CeNiAs in P-6m2, neutral point defect v(Ce), supercell size: 24 atoms
functional: TASK
net spin magnetic moment per cell: 4.159 μ_B
maximum local spin moment: 0.707 μ_B

V3Te2 in I4/mmm, neutral V vacancy (9-fold site), 25-atom cell, Te-rich
functional: PET-OMat-S (machine-learned potential)
remark: doubtful: it includes the strain energy of another functional's geometry
E_form: 1.03 eV

Y4HfRh5 in P4/mmm, (110) surface, 4.7 Å film
functional: hybrid DFT (HSE06)
remark: doubtful
D(E) averaged from about 0.2 eV below to about 0.2 eV above E_F: 0.542 states/eV per atom

Cs2ThH2S4(1 1 0) surface in P-1, slab thickness = 9.8 Å
functional: r2SCAN+SOC
ionization potential: 4.77 eV

Nb3In in P4/mmm, neutral point defect Nb(In), supercell size: 32 atoms
functional: SOGGA
D(E) averaged from about 0.4 eV below to about 0.4 eV above E_F: 0.757 states/eV per atom

tetragonal SrMoO4, point defect Y(Mo), 12.5% Y-doped
functional: DFT (PBEsol)
net spin magnetic moment per cell: 3 μ_B
maximum local spin moment: 0.544 μ_B

Sc14Hf14Ir19Pd2 in P-1, middle pair
functional: DFT (r2SCAN)
remark: doubtful: the cells may differ in a second way, such as a distortion that only some of them made, so their differences needn't come from the stated change
E(pair) − E(isolated defects): 0.068 eV

B19 VPt in Pmma, (001) surface, 19.0 Å film
functional: rev-vdW-DF2
D(E) averaged from about 0.2 eV below to about 0.2 eV above E_F: 1.107 states/eV per atom

CrPd9Au2 in P4/mmm, point defect In(Au), 1/4 substitution
functional: DFT (r2SCAN)
remark: not the ground state; doubtful
D(E) averaged from about 0.4 eV below to about 0.4 eV above E_F: 1.060 states/eV per atom
net spin magnetic moment per cell: 6.869 μ_B

Mo2IrRh in Pmm2, neutral Mo-on-Rh antisite, 32-atom cell, from the pure elements
functional: hybrid DFT (HSE06)
remark: doubtful: it includes the strain energy of another functional's geometry
E_form: 1.78 eV

Ti2Ni5Pd in I4/mmm
functional: DFT (PBEsol)
formation energy from the elements: -0.49 eV per atom

PtNi2Ag3O6 in C2/m
functional: PET-OMat-S (machine-learned potential)
lowest zone-center optical phonon frequency (negative if imaginary): 88.80 cm^-1